## Ta(CH$_{3}$)$_{3}$(NH$_{2}$)Cl$_{2}$* decomposition to Ta(CH$_{3}$)$_{2}$(NH$_{2}$)Cl$_{2}$* and CH$_{3}$* over the N-terminated (10$\bar{1}$1) facet of epsilon-TaN
harmonic transition-state theory on RPBE//rev-vdW-DF2 results
remark: a bond is so stretched that an adsorbate may be little more than its pieces; no saddle was found on the path; further bonds break past the saddle
300 °C reverse rate constant per site at unit coverages, log10(k/s⁻¹): -4.5

## H$_{3}$PO$_{4}$-mediated Si–N bond breaking with H$_{3}$O⁺ participation in the Si(OH)$_{3}$-N(SiH$_{3}$)$_{2}$ cluster model of SiN_x in aqueous media, associative route in 1 M pre-associated etchant with 3 extra explicit solvent waters
ωB97M-V/C-PCM//B3LYP-D4 results
remark: this method missed its lab check; ωB97M-V's Si-N barriers are far below those from measured etch rates
Gibbs free energy barrier at 25 °C (largest rise from the reactants or any preceding minimum): 53.8 kJ mol⁻¹
log10 of the Eyring rate constant per bond (s⁻¹) at 25 °C and 1 M preassociated etchant: 3.4

## aqueous conversion of [Fe(C6H12NO4)(H2O)2]²⁺ (distorted octahedral, sextet, ligand bound by 2 alcohol OH, 1 amine N and 1 carboxyl O, protonated at coordinated alcohol O ×2) to [Fe(C6H13NO4)(OH)(H2O)4]²⁺ (octahedral, sextet, ligand bound by 1 carboxyl O, protonated at alcohol O ×2 and amine N), balanced by liquid water; ligand, in any protonation state: bicinate
ωB97M-V/SMD//B3LYP-D4 with no outer waters results
remark: not checked against measurements
standard Gibbs energy change (ΔG°, 25 °C): 8.5 kJ mol⁻¹

## Cl-terminated ($\bar{1}$11) surface of monoclinic HfO$_{2}$ with 9.2 Cl atoms per nm², ligand transfer Cl* + Ga(CH3)3 → CH3* + GaCl(CH3)2, which hands CH3 to a top Hf atom (originally bonded to 4 O and 3 Cl), surface area of 1.31 nm² per cell
transition-state theory on r2SCAN+rVV10 results
remark: this method missed its lab check on barriers; a lower path may exist; includes the strain of a crowded layer; the saddle may be that of another motion
lg(r/s⁻¹) per free surface site at 150 °C, starting from the gas at a pressure of 1 Torr: -14.8
lg(r/s⁻¹) per free surface site at 250 °C, starting from the gas at a pressure of 1 Torr: -12.3
lg(r/s⁻¹) per free surface site at 350 °C, starting from the gas at a pressure of 1 Torr: -10.6
log10 of the rate constant (s⁻¹) from the adsorbed state at 150 °C: -8.1
log10 of the rate constant (s⁻¹) from the adsorbed state at 250 °C: -4.6
log10 of the rate constant (s⁻¹) from the adsorbed state at 350 °C: -2.2

## In$_{4}$AsP$_{3}$ in P$\bar{4}$3m, nickel in an interstitial position (Ni$_{i}$), alloy with ordered site occupancies
HSE06 results
shortest Ni–P separation, defect charge +1: 2.33 Å
shortest Ni–P separation, defect charge 0: 2.30 Å

## rutile (TiO$_{2}$), titanium monovacancy (V$_{Ti}$), total magnetization (μB): 1 for q = -3, 0 for q = -4
r2SCAN + one-dimensional multiphonon theory with HSE06 coupling results
remark: one charge is never the lowest (negative U); one charge would lose its carrier to a band; depends on the cell's size; the host also self-traps holes; from an extrapolated curve; other routes probably dominate; such values missed their lab check badly, and real capture can be far faster
hole-capture cross section of the -4 charge state at 300 K, direct multiphonon process: 1.2e-21 cm²

## Al$_{2}$O$_{3}$ in R$\bar{3}$c, cleavage through a sheet of Si on Al sites in the (01-12) plane, corundum-type structure, 2.05 Si per nm² or 1 per 2 primitive cells of the plane, neutral cell, cut between atomic planes 1.35 Å apart, with O outermost on both sides
r2SCAN results
largest magnetic moment on any atom after rigid separation by 0.25 Å: 0.38 μB
largest magnetic moment on any atom after rigid separation by 0.38 Å: 0.37 μB
largest magnetic moment on any atom after rigid separation by 0.45 Å: 0.37 μB
largest magnetic moment on any atom after rigid separation by 0.65 Å: 0.36 μB
largest magnetic moment on any atom after rigid separation by 0.9 Å: 0.35 μB
largest magnetic moment on any atom after rigid separation by 1.4 Å: 0.32 μB

## Ni at the coincidence interface of Rh(111) with two sheets of graphene, substituting on the most open Rh site, one solute atom per 0.81 nm², matched at 13:16 surface cells, rotated by 13.9°, graphene strained by -1.6% and -1.6%
r2SCAN+rVV10 results
remark: not checked against measurements; an idealized interface, with no sites tried inside the graphene
solute binding energy relative to a substitutional site in bulk Rh, negative if bound: -0.17 eV

## HfSiO4 in I41/amd, interstitial Pt
r2SCAN with HSE06 band edges results
remark: a lower state may be missing; spin-orbit coupling matters here, and is left out; less sure for a partly filled d or f shell; the host's gap may be too narrow
(2-/0) charge transition level above the VBM: 5.05 eV
(2-/0) charge transition level below the CBM: 2.19 eV
(4-/2-) charge transition level above the VBM: 6.53 eV
(4-/2-) charge transition level below the CBM: 0.72 eV

## wurtzite AlN in P6$_{3}$mc, technetium replacing aluminum (Tc$_{Al}$), spin magnetic moments of 4 and 5 μB in charge states 0 and -1, respectively, metastable in charge state 0
DD-r2SCAN results
(-/0) charge transition level above the VBM: 3.93 eV
(-/0) charge transition level below the CBM: 2.72 eV

## bare Mo(110), band of the up-and-down vibration of H bonded to three Mo (mixed with the in-plane vibration of H bonded to three Mo; one mode per cell) at the reacting site after the step BH3 → BH2* + H*, 1.1 nm² cell
r2SCAN+rVV10 results
remark: the product may have lower forms
proportion of the band due to the named motion: 68 %

## Ir(111) + 1/4 ML O (fcc hollows, 2×2), band of the bend of CH bonded to two C and Ru (the 5th highest in wavenumber of 6 such; 2 modes per cell) at the reacting site after the step RuCp2 → Ru(C5H5)* + C5H5*, in-plane cell area of 1.0 nm²
r2SCAN+rVV10 results
remark: such values missed their lab check in r2SCAN+rVV10; the product may have lower forms
harmonic vibrational frequency of the band's lowest mode: 901 cm^-1
harmonic frequency ω of the band's highest-frequency mode: 913 cm^-1

## gallium zinc oxide (amorphous, 1 Ga per 5 Zn), Zn atom (bonded to 4 O; 2.71 Å from the defect) at interstitial H (charge -1; as H on metal; nearest metals Zn at 1.6 Å, Ga at 2.6 Å, Zn at 2.7 Å, Zn at 3.0 Å and Ga at 3.0 Å)
HSE06 on r2SCAN geometries results
remark: such values missed their lab check; a learned potential made the glass; usually not the lowest form at this charge; includes a lasting rearrangement of the glass
C_Q(⁶⁷Zn): 19.9 MHz

## O vacancy with added H near the interface of HfO$_{2}$/SiO$_{2}$ on Si(001), 0.1 Å into the amorphous SiO$_{2}$ from interface 1, the upper (001) face of silicon against SiO$_{2}$
HSE06 results
remark: one site in one model; a metastable level; this method missed its lab check
Fermi energy relative to the Si VBM at which charge states +1 and 0 are equally stable: 0.90 eV
Fermi energy relative to the Si VBM at which charge states 0 and -1 are equally stable: 0.76 eV

## aqueous-phase H$_{3}$PO$_{4}$ attack that cleaves the Zr–O bond of the Zr-silicate model cluster ZrF$_{3}$-OSi(OH)$_{3}$, with 3 extra explicit water molecules and 1 M etchant, route where the new group first attaches to the metal
ωB97M-V/SMD//B3LYP-D4 results
remark: this method missed its lab check; includes the metal's uptake of water; the metal may hold too few waters; forms with a further bridge, which can be much lower, were left out
ΔG of the product complex vs. separated reactants (25 °C): -82.7 kJ mol⁻¹

## Mo3Si in Pm-3n, dissolved Li, rich limits set by the pure elements or spontaneous vacancies, ignoring other compounds
PBEsol on r2SCAN geometries results
remark: not checked against measurements
equilibrium interstitial diffusion activation energy Q in the Mo-rich limit, measured from its lowest-energy site: 4.88 eV
equilibrium interstitial diffusion activation energy Q in the Si-rich limit, measured from its lowest-energy site: 4.88 eV

## reaction SiClN(C(CH$_{3}$)(NCH(CH$_{3}$)$_{2}$))(CH(CH$_{3}$)$_{2}$)* → iPr-amd* + SiCl* on Ni/Si-terminated NiSi(010) (axes b < a < c), iPr-amd: N,N'-diisopropylacetamidinate
RPBE//rev-vdW-DF2 results
remark: not checked against measurements; may include a sideways shift of the top layer, which this method favours
ΔE$_{rxn}$ (species adsorbed separately): -1.08 eV

## AlN with dual cation substitution by Mg (8.33%) and Si (8.33%) in the layered-hexagonal (h-BN-type) phase, layers held planar, epitaxially strained to the (0001) plane of the wurtzite phase at +2% biaxial strain, single Al$_{40}$Mg$_{4}$Si$_{4}$N$_{48}$ SQS
HSE06 on r2SCAN+rVV10 geometries results
remark: not checked against measurements
VBM relative to the wurtzite film's VBM (anion-aligned): 0.95 eV
conduction band offset (this phase's CBM minus the wurtzite film's, aligned on the anions): 0.83 eV

## gallium zinc oxide (amorphous, 5 Ga per 1 Zn), Ga atom (bonded to 6 O at 1.88 to 2.29 Å), quenched structure 7, no defects
HSE06 on r2SCAN geometries results
remark: such values missed their lab check; a learned potential made the glass
C_Q(⁷¹Ga): 28.7 MHz

## amorphous In-Zn oxide (In:Zn = 1:2), O atom (bonded to 5 Zn at 2.01 to 2.20 Å), defect-free, quenched sample 3
HSE06 on r2SCAN geometries results
remark: such values missed their lab check; a learned potential made the glass
C_Q(¹⁷O): 2.61 MHz

## gaseous OsMe3, name: trimethylosmium
binary-encounter-Bethe (BEB) theory on G0W0 levels//ωB97X-D3(BJ) results
remark: not checked against measurements
total electron ionization cross section at 8 eV: 0.263 Å²
total electron ionization cross section at 10 eV: 1.21 Å²
total electron ionization cross section at 12 eV: 2.41 Å²
total electron ionization cross section at 15 eV: 4.82 Å²
total electron ionization cross section at 20 eV: 9.11 Å²
total electron ionization cross section at 30 eV: 14.5 Å²

## W(110) with 0.9 F per nm² on its terrace, etch step *WOF + *F → WOF2(g) (the W is an adatom, and takes F from the terrace), 1.13 nm² cell
RPBE//r2SCAN+rVV10 results
remark: not checked against measurements; a higher saddle may lie on the way
E$_{a}$: 0.37 eV
E$_{a}$,rev (from the adsorbed products): 0.10 eV

## zinc-blende SiGe, antimony-phosphorus pair (Sb$_{Si}$–P$_{Ge}$), an ordered alloy, charge +1, spin 1/2, about C3v symmetry, nucleus: Si with 4 Ge at 2.40 Å, 10.25 Å from the atom with the most spin, mean of 3 alike
r2SCAN on HSE06 geometries results
remark: the isotropic part lacks core polarization
²⁹Si isotropic hyperfine coupling constant: -8.30 MHz
²⁹Si anisotropic hyperfine parameter b (with A∥ = a + 2b): -0.76 MHz

## gaseous MgPhCl, name: chloro(phenyl)magnesium
ωB97X-D3(BJ) results
distance between the central Mg atom and a coordinating C atom: 2.061 Å
r(Mg-Cl): 2.186 Å
angle between the Mg–C and Mg–Cl bonds: 180 degrees